Simulation summary

With r²SCAN, we obtain for GaNi₂Pt (P4/mmm, no. 123) a magnitude of the Ni spin magnetic moment with spin-orbit coupling of 0.51 μB and a total ms (with SOC) of 0.96 μB per formula unit. With r²SCAN, we obtain for half-Heusler FeSbV a magnitude of the V spin magnetic moment with spin-orbit coupling of 1.55 μB and a magnitude of the Fe spin magnetic moment with spin-orbit coupling of 1.81 μB. Calculations on Ac3Cu2CoO9 (P-3m1) with r²SCAN+U yield a magnitude of the Cu spin magnetic moment with spin-orbit coupling of 0.58 μB and a magnitude of the Co spin magnetic moment with spin-orbit coupling of 1.71 μB. Calculations on TlMn2In2Cl7 (C2/m) with r²SCAN+U+rVV10 yield a magnitude of the Mn spin magnetic moment with spin-orbit coupling of 4.42 μB. Calculations on Eu₂LaPb₃PdPt₂ (Amm2, no. 38) with r²SCAN yield a magnitude of the Eu spin magnetic moment with spin-orbit coupling of 6.73 μB. Calculations on Cr₃Pt₅ (Cmmm, no. 65) with r²SCAN yield a magnitude of the Cr spin magnetic moment with spin-orbit coupling of 3.07 μB and a total ms (with SOC) of 3.14 μB per formula unit. With r²SCAN+U, we obtain for Ca2MnSbO6 (P-1) a magnitude of the Mn spin magnetic moment with spin-orbit coupling of 3.35 μB and a total ms (with SOC) of 4.00 μB per formula unit. Calculations on F₆KNiPb (P312, no. 149) with r²SCAN+U yield a magnitude of the Pb spin magnetic moment with spin-orbit coupling of 0.17 μB and a magnitude of the Ni spin magnetic moment with spin-orbit coupling of 1.78 μB. Calculations on K₂O₆PdPu (I4/mmm, no. 139) with r²SCAN yield a magnitude of the Pd spin magnetic moment with spin-orbit coupling of 0.38 μB and a total ms (with SOC) of 0.91 μB per formula unit. Calculations on Ag₂Cl₈MoTl (P-1, no. 2) with r²SCAN+U+rVV10 yield a magnitude of the Mo spin magnetic moment with spin-orbit coupling of 2.12 μB. Calculations on CuO₆PtSr₂ (P2₁/c, no. 14) with r²SCAN+U yield a magnitude of the Cu spin magnetic moment with spin-orbit coupling of 0.74 μB, a magnitude of the Pt spin magnetic moment with spin-orbit coupling of 0.47 μB, a magnitude of the O spin magnetic moment with spin-orbit coupling of 0.20 μB and a total ms (with SOC) of 2.65 μB per formula unit. Calculations on CeI₆LiRb₂ (Fm-3m, no. 225) with r²SCAN+U yield a magnitude of the Ce spin magnetic moment with spin-orbit coupling of 1.02 μB and a total ms (with SOC) of 0.99 μB per formula unit. With r²SCAN+U+rVV10, we obtain for I₄MgNi (P2/m, no. 10) a magnitude of the Ni spin magnetic moment with spin-orbit coupling of 1.54 μB. With r²SCAN, we obtain for FePd12Sb3 (P4/mmm) a magnitude of the Fe spin magnetic moment with spin-orbit coupling of 3.59 μB and a total ms (with SOC) of 4.12 μB per formula unit. With r²SCAN, we obtain for CdIrO₆Sr₂ (C2/m, no. 12) a magnitude of the Ir spin magnetic moment with spin-orbit coupling of 1.10 μB and a magnitude of the O spin magnetic moment with spin-orbit coupling of 0.16 μB. With r²SCAN, we obtain for CuAu3F9 (C2221) a magnitude of the Cu spin magnetic moment with spin-orbit coupling of 0.76 μB and a total ms (with SOC) of 0.99 μB per formula unit. With r²SCAN, we obtain for Co₃FeTa₂ (R-3m, no. 166) a magnitude of the Ta spin magnetic moment with spin-orbit coupling of 0.16 μB, a magnitude of the Fe spin magnetic moment with spin-orbit coupling of 2.57 μB, a magnitude of the Co spin magnetic moment with spin-orbit coupling of 1.57 μB and a total ms (with SOC) of 7.26 μB per formula unit. With r²SCAN+U, we obtain for Tl4Ni7(PO4)6 (Cm) a magnitude of the Ni spin magnetic moment with spin-orbit coupling of 1.72 μB. With r²SCAN, we obtain for AuCo₂Y₃ (P4/mmm, no. 123) a magnitude of the Y spin magnetic moment with spin-orbit coupling of 0.21 μB and a magnitude of the Co spin magnetic moment with spin-orbit coupling of 1.49 μB. Calculations on RuIrO4 (I41md) with r²SCAN yield a magnitude of the Ru spin magnetic moment with spin-orbit coupling of 0.65 μB. Calculations on YbIr2 (Fd-3m) with r²SCAN yield a magnitude of the Yb spin magnetic moment with spin-orbit coupling of 0.23 μB. With r²SCAN, we obtain for Na3LiU2S6 (C2/m) a magnitude of the U spin magnetic moment with spin-orbit coupling of 1.78 μB and a total ms (with SOC) of 3.76 μB per formula unit. Calculations on Co₆TiW (Cmmm, no. 65) with r²SCAN yield a magnitude of the Ti spin magnetic moment with spin-orbit coupling of 0.50 μB, a magnitude of the W spin magnetic moment with spin-orbit coupling of 0.30 μB and a total ms (with SOC) of 3.74 μB per formula unit. With r²SCAN, we obtain for Fe4CoIrSi2 (P-4m2) a magnitude of the Co spin magnetic moment with spin-orbit coupling of 1.34 μB, a magnitude of the Ir spin magnetic moment with spin-orbit coupling of 0.20 μB and a total ms (with SOC) of 10.61 μB per formula unit. Calculations on CrMnNbTe₄ (Cm, no. 8) with r²SCAN yield a magnitude of the Mn spin magnetic moment with spin-orbit coupling of 4.21 μB, a magnitude of the Cr spin magnetic moment with spin-orbit coupling of 3.13 μB and a magnitude of the Nb spin magnetic moment with spin-orbit coupling of 1.08 μB. With r²SCAN+U+rVV10, we obtain for InTiSnCl6 (C2) a magnitude of the Ti spin magnetic moment with spin-orbit coupling of 0.83 μB and a total ms (with SOC) of 1.00 μB per formula unit. With r²SCAN+rVV10, we obtain for ClCrPo (Pmmn, no. 59) a magnitude of the Cr spin magnetic moment with spin-orbit coupling of 3.20 μB. With r²SCAN+U, we obtain for La₂O₇U₂ (Fd-3m, no. 227) a magnitude of the U spin magnetic moment with spin-orbit coupling of 1.54 μB and a total ms (with SOC) of 3.80 μB per formula unit. With r²SCAN, we obtain for B₄Ce₂Ir₅ (Fmmm, no. 69) a magnitude of the Ce spin magnetic moment with spin-orbit coupling of 0.86 μB and a total ms (with SOC) of 2.01 μB per formula unit. Calculations on AgRb₃Se₆U₂ (C2/m, no. 12) with r²SCAN+rVV10 yield a magnitude of the U spin magnetic moment with spin-orbit coupling of 1.90 μB and a total ms (with SOC) of 3.77 μB per formula unit. Calculations on Ce2AuP2O (P-1) with r²SCAN yield a magnitude of the Ce spin magnetic moment with spin-orbit coupling of 0.89 μB and a total ms (with SOC) of 1.98 μB per formula unit. Calculations on GaMnPt (P-6m2, no. 187) with r²SCAN yield a magnitude of the Mn spin magnetic moment with spin-orbit coupling of 4.08 μB, a magnitude of the Pt spin magnetic moment with spin-orbit coupling of 0.18 μB and a total ms (with SOC) of 4.16 μB per formula unit.